Crystal & Space group & Theory & Result \\
\hline
SrCu$_2$S$_2$ & Pnma, orthorhombic & r2SCAN & bulk modulus K 80 GPa \\
K$_2$Np(BO$_3$)$_2$ & R-3m, rhombohedral & r2SCAN & net spin moment 0.0 μB per atom \\